Simulation summary

ωB97M(2)//PBE0-D3(BJ) predicts that the gas-phase reaction BH2(CF3) → BH2 + CF3 (remark: not checked against measurements) has a bond dissociation enthalpy, ΔH_298 of 434.4 kJ/mol.
r²SCAN-D4//PBE0-D3(BJ) predicts that the gas-phase reaction Ir(thd)3 → Ir(thd)2 + thd (thd: 2,2,6,6-tetramethyl-3,5-heptanedionato) (remark: not checked against measurements) has a bond dissociation enthalpy, ΔH_298 of 334.9 kJ/mol.
ωB97M-V//PBE0-D3(BJ) predicts that the gas-phase reaction Zr(OMe)3(OiPr) → Zr(OMe)2(OiPr) + OMe (remark: not checked against measurements) has a bond dissociation enthalpy, ΔH_298 of 465.3 kJ/mol, a reaction Gibbs free energy at 298 K and 1 bar of 412 kJ/mol, a reaction Gibbs free energy at 500 K and 1 bar of 372 kJ/mol and a reaction Gibbs free energy at 700 K and 1 bar of 331 kJ/mol.
ωB97M-V//PBE0-D3(BJ) gives the gas-phase reaction GeH3Et → GeH2Et + H a bond dissociation enthalpy, ΔH_298 of 351.9 kJ/mol, a reaction Gibbs free energy at 298 K and 1 bar of 316 kJ/mol, a reaction Gibbs free energy at 500 K and 1 bar of 292 kJ/mol and a reaction Gibbs free energy at 700 K and 1 bar of 266 kJ/mol.
PBE0-D3(BJ) gives the gas-phase reaction MnI(CO)5 → MnI(CO)4 + CO (remark: this method missed its lab check) a bond dissociation enthalpy, ΔH_298 of 133.7 kJ/mol and a ΔS of reaction at T = 298 K and p = 1 bar of 169 J/(mol K).
ωB97M(2)//PBE0-D3(BJ) gives the gas-phase reaction Ni(dmamp)2 → Ni(dmamp) + dmamp (dmamp: 1-dimethylamino-2-methyl-2-propoxo) (remark: not checked against measurements; a ground state's spin is unsure) a bond dissociation enthalpy, ΔH_298 of 476.9 kJ/mol.
r²SCAN-D4//PBE0-D3(BJ) gives the gas-phase reaction Ga(triaz) → Ga + triaz (triaz: 1,3-diisopropyltriazenido) (remark: not checked against measurements) a bond dissociation enthalpy, ΔH_298 of 311.9 kJ/mol.
PBE0-D3(BJ) predicts that the gas-phase reaction Sc(hmds)3 → Sc(hmds)2 + hmds (hmds: bis(trimethylsilyl)amido) (remark: not checked against measurements) has a bond dissociation enthalpy, ΔH_298 of 464.8 kJ/mol and a ΔS of reaction at T = 298 K and p = 1 bar of 255 J/(mol K).
PBE0-D3(BJ) gives the gas-phase reaction BiCl2 → BiCl + Cl (remark: not checked against measurements; spin-orbit coupling is treated only roughly) a bond dissociation enthalpy, ΔH_298 of 263.2 kJ/mol and a ΔS of reaction at T = 298 K and p = 1 bar of 101 J/(mol K).
r²SCAN-D4//PBE0-D3(BJ) gives the gas-phase reaction SnMe3(NEt2) → SnMe3 + NEt2 (remark: not checked against measurements) a bond dissociation enthalpy, ΔH_298 of 233.3 kJ/mol.
CCSD(T)//PBE0-D3(BJ) predicts that the gas-phase reaction SiCl3I → SiCl3 + I has a bond dissociation enthalpy, ΔH_298 of 300.1 kJ/mol.
PBE0-D3(BJ) predicts that the gas-phase reaction In(OH)3 → In(OH)2 + OH (remark: not checked against measurements) has a bond dissociation enthalpy, ΔH_298 of 329.1 kJ/mol and a ΔS of reaction at T = 298 K and p = 1 bar of 154 J/(mol K).
CCSD(T)//PBE0-D3(BJ) gives the gas-phase reaction Hf(NMe2)3(OCH2CF3) → Hf(NMe2)3 + OCH2CF3 (remark: not checked against measurements) a bond dissociation enthalpy, ΔH_298 of 535.3 kJ/mol.
PBE0-D3(BJ) gives the gas-phase reaction BiBr2 → BiBr + Br (remark: not checked against measurements; spin-orbit coupling is treated only roughly) a bond dissociation enthalpy, ΔH_298 of 216.6 kJ/mol and a ΔS of reaction at T = 298 K and p = 1 bar of 102 J/(mol K).
PBE0-D3(BJ) gives the gas-phase reaction ZrCp(NMe2)3 → ZrCp(NMe2)2 + NMe2 (remark: not checked against measurements) a bond dissociation enthalpy, ΔH_298 of 333.1 kJ/mol and a ΔS of reaction at T = 298 K and p = 1 bar of 200 J/(mol K).
ωB97M(2)//PBE0-D3(BJ) predicts that the gas-phase reaction AsCl2(SMe) → AsCl2 + SMe (remark: not checked against measurements) has a bond dissociation enthalpy, ΔH_298 of 244.5 kJ/mol.